Compound, Space group, Case, Functional, Remark, Result
Cd5Sn3Se8, No. 166, (0001) in-plane biaxial strain of -3%, r2SCAN+SOC, -, "near-Fermi-level density of states (DOS, window half-width ≈ 0.4 eV) 0.137 states/eV per atom"
Eu2NiPdZn2Al4, Amm2, -, PBEsol, -, "near-Fermi-level density of states (DOS, window half-width ≈ 0.4 eV) 1.708 states/eV per atom; DOS spin polarization near EF 67.28 %; G_Hill 33.29 GPa; Hill-averaged Young's modulus 87.81 GPa; highest Gamma-point phonon wavenumber of the calculated cell 334.8 1/cm; largest single-site spin moment (m_max) 6.681 μB"
CsCl-type LaIn, Pm-3m, -, r2SCAN, -, "near-Fermi-level density of states (DOS, window half-width ≈ 0.4 eV) 0.603 states/eV per atom; G_Hill 21.22 GPa; Hill-averaged Young's modulus 55.93 GPa; single-crystal elastic constant C11 62.08 GPa; single-crystal elastic constant C12 45.87 GPa; single-crystal elastic constant C44 39.50 GPa"
LiScPt, No. 11, -, PBEsol, -, "near-Fermi-level density of states (DOS, window half-width ≈ 0.4 eV) 0.588 states/eV per atom; highest Gamma-point phonon wavenumber of the calculated cell 507.7 1/cm"
YRh2AlGa, No. 42, -, rSCAN, -, "near-Fermi-level density of states (DOS, window half-width ≈ 0.4 eV) 0.461 states/eV per atom"
BaSrFe4P2As2, No. 38, -, r2SCAN, -, "near-Fermi-level density of states (DOS, window half-width ≈ 0.4 eV) 0.641 states/eV per atom; highest Gamma-point phonon wavenumber of the calculated cell 417.5 1/cm; energy of mixing ΔE_mix (reference states: SrFe2PAs and BaFe2PAs, both in space group I4mm) 10.67 meV atom⁻¹"
GeGa4STe6, P-3m1, -, r2SCAN, -, "near-Fermi-level density of states (DOS, window half-width ≈ 0.4 eV) 0.347 states/eV per atom"
Sr3CaRh6Mg2, No. 160, -, r2SCAN, "doubtful: the average over energy may be far from the value at the Fermi level itself, and can even change the other way", "near-Fermi-level density of states (DOS, window half-width ≈ 0.4 eV) 0.829 states/eV per atom"
BaNbO3, Cmmm, on the lattice of SrNbO3, PBEsol, -, "near-Fermi-level density of states (DOS, window half-width ≈ 0.4 eV) 0.228 states/eV per atom"
TiRe3S6Te2, P3m1, -, r2SCAN+D3(BJ)+SOC, -, "near-Fermi-level density of states (DOS, window half-width ≈ 0.4 eV) 0.610 states/eV per atom; largest single-site spin moment (m_max) 0.476 μB; maximum magnitude of the site-projected orbital moment 0.133 μB"
AgCr4NiSe8, F-43m, -, LDA, doubtful, "near-Fermi-level density of states (DOS, window half-width ≈ 0.4 eV) 0.493 states/eV per atom; DOS spin polarization near EF 55.84 %; largest single-site spin moment (m_max) 2.593 μB"
Sn2Te2S, No. 12, -, r2SCAN, -, "near-Fermi-level density of states (DOS, window half-width ≈ 0.4 eV) 0.406 states/eV per atom"
A15 Zr3Au, -, -, SCAN+rVV10, -, "near-Fermi-level density of states (DOS, window half-width ≈ 0.4 eV) 0.911 states/eV per atom"
Au2Ag8InSb, C2/m, at 10 GPa, HSE12, doubtful, "near-Fermi-level density of states (DOS, window half-width ≈ 0.4 eV) 0.184 states/eV per atom"
Ba2SrLa3Ca6, No. 107, -, PBEsol, -, "near-Fermi-level density of states (DOS, window half-width ≈ 0.4 eV) 1.500 states/eV per atom"
Ca2Y4PtAu5, No. 139, -, revTPSS, -, "near-Fermi-level density of states (DOS, window half-width ≈ 0.4 eV) 0.603 states/eV per atom"
Y6P3TeSe2, C2/m, -, vdW-DF3-opt1, -, "near-Fermi-level density of states (DOS, window half-width ≈ 0.4 eV) 0.342 states/eV per atom"
MnIrPtAu, Pmmm, -, PBEsol, -, "near-Fermi-level density of states (DOS, window half-width ≈ 0.4 eV) 0.870 states/eV per atom; largest single-site spin moment (m_max) 3.636 μB"
Mn6ZnGaSn4, No. 191, -, rMS-RPBEl, -, "near-Fermi-level density of states (DOS, window half-width ≈ 0.4 eV) 0.646 states/eV per atom; DOS spin polarization near EF -44.53 %; largest single-site spin moment (m_max) 2.847 μB"
titanium carbide, No. 71, cell parameters taken from TiB, v2-sregTM, -, "near-Fermi-level density of states (DOS, window half-width ≈ 0.4 eV) 0.159 states/eV per atom"
TaPd3Si2, No. 123, -, PBEsol, -, "near-Fermi-level density of states (DOS, window half-width ≈ 0.4 eV) 0.614 states/eV per atom; highest Gamma-point phonon wavenumber of the calculated cell 292.1 1/cm"
Mn3Fe, No. 221, -, r2SCAN, -, "near-Fermi-level density of states (DOS, window half-width ≈ 0.4 eV) 1.406 states/eV per atom; G_Hill 150.8 GPa; Hill-averaged Young's modulus 389.6 GPa; VRH Poisson's ratio 0.291; longitudinal acoustic velocity (polycrystalline average) 7.594 km s⁻¹; transverse acoustic velocity vT in polycrystalline form 4.120 km s⁻¹"
ordered V2Se0.75S0.25, No. 107, -, r2SCAN+D3(BJ), -, "near-Fermi-level density of states (DOS, window half-width ≈ 0.4 eV) 0.730 states/eV per atom; highest Gamma-point phonon wavenumber of the calculated cell 371.9 1/cm; energy of mixing ΔE_mix (reference states: V2S and V2Se, both in space group P4/nmm) 1.191 meV atom⁻¹"
CdPb3Se4, No. 221, -, r2SCAN, -, "near-Fermi-level density of states (DOS, window half-width ≈ 0.4 eV) 0.116 states/eV per atom; highest Gamma-point phonon wavenumber of the calculated cell 97.43 1/cm"
Pt4Ni6LiAu, I4/mmm, -, HSE12s, -, "near-Fermi-level density of states (DOS, window half-width ≈ 0.4 eV) 0.357 states/eV per atom; DOS spin polarization near EF -25.34 %; largest single-site spin moment (m_max) 1.598 μB"
YHfRu2, No. 123, -, HSEsol, -, "near-Fermi-level density of states (DOS, window half-width ≈ 0.4 eV) 0.325 states/eV per atom"
VAu4, No. 69, -, PBEsol+SOC, -, "near-Fermi-level density of states (DOS, window half-width ≈ 0.4 eV) 0.687 states/eV per atom"
FeIr3, No. 166, -, PBEsol+SOC, -, "near-Fermi-level density of states (DOS, window half-width ≈ 0.4 eV) 1.253 states/eV per atom; largest single-site spin moment (m_max) 2.617 μB; maximum magnitude of the site-projected orbital moment 0.107 μB"
NbNiGe, P4/nmm, -, HSE06, "doubtful: the k-mesh, or the interpolation on it, may be too coarse", "near-Fermi-level density of states (DOS, window half-width ≈ 0.4 eV) 0.575 states/eV per atom"
cupric oxide, No. 62, -, r2SCAN+D3(BJ)+SOC, -, "near-Fermi-level density of states (DOS, window half-width ≈ 0.4 eV) 0.562 states/eV per atom"
Co2Ir2Ni, No. 8, -, r2SCAN, -, "near-Fermi-level density of states (DOS, window half-width ≈ 0.4 eV) 1.013 states/eV per atom; DOS spin polarization near EF -22.77 %; highest Gamma-point phonon wavenumber of the calculated cell 236.7 1/cm; largest single-site spin moment (m_max) 2.073 μB; energy of mixing ΔE_mix (reference states: Ir4Ni and Co4Ni, both in space group I4/m) 25.35 meV atom⁻¹"
ZrReSn2S8, No. 12, -, HSE06, -, "near-Fermi-level density of states (DOS, window half-width ≈ 0.4 eV) 0.317 states/eV per atom"